Computed values

layered hexagonal AlN alloyed with Ga and Gd (12.5% and 12.5% of the cation sublattice, respectively), flat layers imposed, stress-free, one quasi-random Al36Ga6Gd6N48 cell by r2SCAN+rVV10 -> ECN of N 4.1, mean N bond length 1.972 Å
tetragonal HfSiO4 (hafnium silicate) in I41/amd, defect pair of P on the Si site and N on the O site, charge -1, spin 1/2, about C1 symmetry, nucleus: O with 1 P at 1.55 Å and 2 Hf at 2.24 Å, 2.24 Å from the atom with the most spin by r2SCAN on HSE06 geometries (remark: this charge is never the stable one; in a test radical the isotropic part was over 25% off the all-electron value) -> isotropic hyperfine interaction with the oxygen-17 nucleus 3.04 MHz, ¹⁷O dipolar hyperfine coupling T (A∥ = a_iso + 2T) -0.44 MHz
amorphous In-Ga mixed oxide with a molar In-to-Ga ratio of 1:2, O atom (bonded to 1 In and 3 Ga; 3.24 Å from the defect) at an O vacancy (charge 0; the missing O was bonded to 1 In and 2 Ga; nearest metals Ga at 1.2 Å, In at 2.2 Å, Ga at 2.6 Å, Ga at 2.8 Å and Ga at 3.5 Å) by HSE06 on r2SCAN geometries (remark: such values missed their lab check; a learned potential made the glass) -> ¹⁷O quadrupole coupling C_Q (eQV_zz/h) 2.28 MHz
hydroxylated m-ZrO2(001) slab with 7.5 bridge-bonded OH per nm² of surface, C atom (in C3H9Si; bonded to 3 H and Si; one of 3 alike) of reacted SiMe3Cl (split into C3H9Si (on O) and Cl (on Zr)), coverage 0.93 per nm² by HSE06 ΔSCF on r2SCAN+rVV10 geometries (remark: not checked against measurements; other products may be lower) -> C 1s CLS (ref.: C bonded to 3 H and 1 Si in gas-phase TMSCl) -1.34 eV
amorphous phase of In-Ga-Zn-O with 2:3:1 cation stoichiometry, In atom (bonded to 6 O; 3.64 Å from the defect) at an O vacancy with one H 3.9 Å away (charge -1; as H on metal; the missing O was bonded to 1 In, 2 Ga and 1 Zn; the metals nearest to the vacant site are Zn at 1.5 Å, Ga at 1.8 Å, Ga at 2.1 Å, Zn at 2.6 Å and In at 3.6 Å) by LAK on r2SCAN geometries (remark: such values missed their lab check, which had only other elements; a learned potential made the glass; metals trap two of the electrons, and in HSE06 such forms are almost never as stable as charge +1) -> ¹¹⁵In C_Q -162 MHz
reaction Sc(Me-amd)Cp2* → Sc(CH3NC(CH3)NCH2)Cp2* + H* on Al/Sc-terminated Al3Sc(111) precovered with 2.0 (Cp) per nm², 2.03 nm² cell, Me-amd: N,N'-dimethylacetamidinate by harmonic transition-state theory on r2SCAN+rVV10//rev-vdW-DF2 (remark: the same calculation in rev-vdW-DF2 missed its lab check on clean surfaces' barriers; may be too fast, as any rise to the separated fragments isn't counted) -> log10(k1/s⁻¹), forward step, T = 200 °C 0.6, log10(k1/s⁻¹), forward step, T = 300 °C 2.5, log10(k1/s⁻¹), forward step, T = 400 °C 3.9
glassy HfAl2O5, reaction Al-O + H2 → Al-H + H-O of one molecule with one Al-O bond, at one 1.66 Å bond picked for a low transition state, with the attacked Al bonded to 4 O, and the leaving O to 2 Al at an angle of 139° to the bond by PBE0-D3(BJ) on r2SCAN+rVV10 geometries (remark: a learned potential made the glass; the attacked bond doesn't fully break) -> calculated transition-state band gap at Γ 5.55 eV, calculated HOMO–LUMO gap of the product cell at Γ 5.81 eV
gas-phase dissociative electron attachment e⁻ + LaPhCl2 → LaPhCl⁻ (rearranged) + Cl by CCSD(T)//ωB97X-D3(BJ) (remark: not checked against measurements; spin-contaminated) -> thermodynamic threshold (T = 0 K) 4.17 eV
rutile germanium dioxide, Ni on the Ge site, with the pure elements as reservoirs by r2SCAN with HSE06 band edges (remark: not checked against measurements) -> E_form (EF at midgap) 3.23 eV, favoured charge state with the Fermi energy at the middle of the band gap 0.00 e
ordered Hf0.5Zr0.5O2 in Pc, defect pair of a H interstitial and an O vacancy, on the O site with 2 Hf + 1 Zr neighbours at a mean 2.11 Å, net spin 0 μB at charge +3 and 1 μB at charge +2 by DD-r2SCAN (remark: one charge is never the lowest (negative U); the pair isn't bound at some charges; the host also self-traps holes; such values missed their lab check) -> emission bandwidth at 0 K for hole capture by a center of charge +2 0.50 eV
gaseous AlMeI2, name: diiodo(methyl)aluminium by G0W0@ωB97X-D3(BJ)//ωB97X-D3(BJ) -> binding energy of occupied level 1 counted down from the HOMO, degenerate levels counted once 9.8 eV
bare monoclinic HfO2(-111), ordered monolayer of the carboxylic acid C7HF5O2 (R-COOH → RCOO* + H*, R = pentafluorophenyl, H* on a surface anion), 3.44 molecules per nm², 3 per cell by rev-vdW-DF2 -> avg. no. of bonds to substrate 2 per molecule, mean molecule–substrate oxygen–hafnium bond distance 2.23 Å
clean GaAs(001)-c(4×4)β, reaction CCl4(g) → CCl3* + Cl* (dissociative adsorption) at the two atoms of one dimer (bare As and bare As), the dimer is the middle one of its block, 1.28 nm² cell by rev-vdW-DF2//r2SCAN+rVV10 (remark: r2SCAN+rVV10 missed its lab check on barriers; its electronic state is in doubt; the path was followed in a higher electronic state; the saddle may be that of another motion) -> energy barrier measured from the adsorbed state 1.07 eV, transition-state energy relative to the separated reactants 0.68 eV, reverse barrier height Eb,rev 0.87 eV, overall barrier height, largest energy difference between any state and a later, higher one 1.07 eV
reaction CH3OH* → CH3* + OH* on Ru(10-15) precovered with 0.6 cymene per nm², 1.69 nm² cell, cymene: p-cymene by r2SCAN+rVV10//rev-vdW-DF2 (remark: the same calculation in rev-vdW-DF2 missed its lab check on clean surfaces' barriers; the search may have missed a lower arrangement of the layer) -> barrier height from the adsorbed reactant to the transition state 1.65 eV, activation barrier for the back reaction starting from separately adsorbed products 3.18 eV, TS energy vs. gas-phase reactant 0.58 eV
orthorhombic HfSi2 (hafnium disilicide) in Cmcm, freestanding 0.47-nm-thick (110)-oriented thin film, 8 atomic layers, both faces Si-terminated and cut 0.38 Å above the next Si layer, 300 K, current along [001] by RPBE on rescaled r2SCAN geometries (remark: not checked against measurements) -> ballistic conductance per unit width at E − EF = -0.2 eV 3.70 G₀/nm, ballistic conductance per unit width at E − EF = -0.1 eV 3.99 G₀/nm, ballistic conductance per unit width at E − EF = +0.1 eV 4.80 G₀/nm, ballistic conductance per unit width at E − EF = +0.2 eV 5.23 G₀/nm
(100) surface of Si0.5Ge0.5 in the 2×1 reconstruction with one H at each end of every dimer, etch step (*Ge)(*Si)GeH2 → the surface without it + GeH2(g) (GeH2 leaving; once the site has reacted with 1 H2), at the Ge that starts bonded to H at 1.53, H at 1.54, Si at 2.39 and Ge at 2.43 Å, whose 2.39 Å bond breaks, whose 2.43 Å bond breaks, 1.22 nm² cell by HSE06-D3(BJ)//r2SCAN+rVV10 (remark: r2SCAN+rVV10 missed its lab check on barriers; no saddle was found; one random arrangement of the alloy) -> forward barrier height ΔE‡ 4.29 eV